First-principles data

r²SCAN+rVV10 run on LiY2Te3 (space group Immm) finished: unscreened Drude plasma energy = 3.46 eV, smallest principal Drude plasma energy ħω_p = 2.80 eV, lowest plasmon excitation energy = 1.40 eV, width of the transparency window above the plasmon = 0.63 eV, solar absorptance αs (opaque) = 67 %, light transmittance τv of a 10 nm layer = 76 %
r2SCAN run on Fe3Rh (space group P4/mmm) finished: unscreened Drude plasma energy = 5.36 eV, smallest principal Drude plasma energy ħω_p = 5.30 eV, lowest plasmon excitation energy = 8.77 eV, plasmonic quality factor −ε1/ε2 at 633 nm = 0.02, solar absorptance αs (opaque) = 38 %, light transmittance τv of a 10 nm layer = 20 %
r²SCAN+rVV10 run on CuAu₂GeTe₄ (space group I-4) finished: unscreened Drude plasma energy = 3.18 eV, lowest plasmon excitation energy = 14.09 eV, solar absorptance αs (opaque) = 62 %, light transmittance τv of a 10 nm layer = 55 %, bandwidth of hyperbolic dispersion = 0.00 eV, average interband dielectric loss factor ε″ over the 800–2500 nm band = 12
r2SCAN run on Ag₆GaSn (space group P4/mmm) finished: unscreened Drude plasma energy = 7.85 eV, smallest principal Drude plasma energy ħω_p = 7.72 eV, plasmonic quality factor −ε1/ε2 at 633 nm = 3.5, solar absorptance αs (opaque) = 18 %, light transmittance τv of a 10 nm layer = 46 %, bandwidth of hyperbolic dispersion = 0.00 eV
r2SCAN run on Ba₂Ag₅Ga₅ (space group Amm2) finished: unscreened Drude plasma energy = 3.03 eV, smallest principal Drude plasma energy ħω_p = 2.77 eV, lowest plasmon excitation energy = 10.42 eV, plasmonic quality factor −ε1/ε2 at 633 nm = 0.31, solar absorptance αs (opaque) = 39 %, light transmittance τv of a 10 nm layer = 23 %
r2SCAN run on TiMoAs (space group P-62m) finished: unscreened Drude plasma energy = 2.31 eV, smallest principal Drude plasma energy ħω_p = 1.81 eV, lowest plasmon excitation energy = 21.49 eV, solar absorptance αs (opaque) = 43 %, light transmittance τv of a 10 nm layer = 14 %, bandwidth of hyperbolic dispersion = 0.00 eV
r2SCAN run on Ti2CoCu (space group P4/mmm) finished: unscreened Drude plasma energy = 4.07 eV, smallest principal Drude plasma energy ħω_p = 3.90 eV, lowest plasmon excitation energy = 7.67 eV, solar absorptance αs (opaque) = 46 %, light transmittance τv of a 10 nm layer = 26 %, bandwidth of hyperbolic dispersion = 0.00 eV
r2SCAN run on La2PdCuGe2 (space group P-6m2) finished: unscreened Drude plasma energy = 2.96 eV, smallest principal Drude plasma energy ħω_p = 0.87 eV, lowest plasmon excitation energy = 12.79 eV, plasmonic quality factor −ε1/ε2 at 633 nm = 0.38, solar absorptance αs (opaque) = 47 %, light transmittance τv of a 10 nm layer = 48 %
r²SCAN+rVV10 run on NbNiTeSe (space group Pmna) finished: unscreened Drude plasma energy = 1.93 eV, smallest principal Drude plasma energy ħω_p = 1.25 eV, lowest plasmon excitation energy = 19.61 eV, solar absorptance αs (opaque) = 57 %, light transmittance τv of a 10 nm layer = 31 %, bandwidth of hyperbolic dispersion = 0.00 eV
r²SCAN+rVV10 run on Cs2CaYbP2 (space group P-4m2) finished: unscreened Drude plasma energy = 0.68 eV, smallest principal Drude plasma energy ħω_p = 0.49 eV, lowest plasmon excitation energy = 6.68 eV, interband transition threshold = 0.66 eV, solar absorptance αs (opaque) = 78 %, light transmittance τv of a 10 nm layer = 81 %
r2SCAN run on AgZn₃Ga₃ (space group P6₃/m) finished: unscreened Drude plasma energy = 7.97 eV, smallest principal Drude plasma energy ħω_p = 7.13 eV, lowest plasmon excitation energy = 12.75 eV, plasmonic quality factor −ε1/ε2 at 633 nm = 2.1, solar absorptance αs (opaque) = 12 %, light transmittance τv of a 10 nm layer = 12 %
r2SCAN run on NbPtSi (space group P-62m) finished: unscreened Drude plasma energy = 2.61 eV, smallest principal Drude plasma energy ħω_p = 2.49 eV, lowest plasmon excitation energy = 21.21 eV, solar absorptance αs (opaque) = 47 %, light transmittance τv of a 10 nm layer = 22 %, bandwidth of hyperbolic dispersion = 0.00 eV
r2SCAN run on Pd₃Pt₄In (space group I4/mmm) finished: unscreened Drude plasma energy = 4.75 eV, smallest principal Drude plasma energy ħω_p = 3.32 eV, lowest plasmon excitation energy = 23.92 eV, plasmonic quality factor −ε1/ε2 at 633 nm = 0.72, solar absorptance αs (opaque) = 28 %, light transmittance τv of a 10 nm layer = 20 %
r2SCAN run on Sc2Mg3Au2Zn (space group P-4m2) finished: unscreened Drude plasma energy = 4.13 eV, smallest principal Drude plasma energy ħω_p = 3.74 eV, lowest plasmon excitation energy = 12.25 eV, plasmonic quality factor −ε1/ε2 at 633 nm = 0.33, solar absorptance αs (opaque) = 42 %, light transmittance τv of a 10 nm layer = 41 %
r2SCAN run on Y₅RuPd₄ (space group P4/mmm) finished: unscreened Drude plasma energy = 5.03 eV, smallest principal Drude plasma energy ħω_p = 4.97 eV, lowest plasmon excitation energy = 11.26 eV, plasmonic quality factor −ε1/ε2 at 633 nm = 0.55, solar absorptance αs (opaque) = 39 %, light transmittance τv of a 10 nm layer = 41 %
r2SCAN run on Sc₂Zn₂Sn (space group P4/mbm) finished: unscreened Drude plasma energy = 3.00 eV, lowest plasmon excitation energy = 13.98 eV, plasmonic quality factor −ε1/ε2 at 633 nm = 0.01, solar absorptance αs (opaque) = 45 %, light transmittance τv of a 10 nm layer = 24 %, bandwidth of hyperbolic dispersion = 0.00 eV